Computed values

| Crystal | Space group | Functional | Result |
|---|---|---|---|
| S2Se4Ti2V | C2/m | PBE+D3(BJ) | ρ 5.104 g cm⁻³; nearest-neighbor distance averaged over all atoms 2.431 Å; lattice parameter a 17.60 Å; b 3.366 Å; lattice parameter c 5.783 Å; β angle of the conventional unit cell 90.34 degrees |
| Ge2SbNbO6 | Amm2 | DFT-PBEsol | ρ 5.034 g cm⁻³; nearest-neighbor distance averaged over all atoms 1.944 Å; lattice parameter a 6.266 Å; b 3.684 Å; lattice parameter c 13.03 Å; mean distance between the germanium site and the 5 closest atoms 2.282 Å |
| WPt3SSe7 | P3m1 | rev-vdW-DF2 | ρ 8.980 g cm⁻³; nearest-neighbor distance averaged over all atoms 2.518 Å; lattice parameter a 3.669 Å; lattice parameter c 21.48 Å; mean distance between the tungsten site and the 6 closest atoms 2.553 Å |
| Ge2InSb3Se4Te4 | Cm | DFT-PBEsol | ρ 6.124 g cm⁻³; nearest-neighbor distance averaged over all atoms 2.735 Å; lattice parameter a 12.76 Å; b 5.732 Å; lattice parameter c 12.01 Å; β angle of the conventional unit cell 116.3 degrees |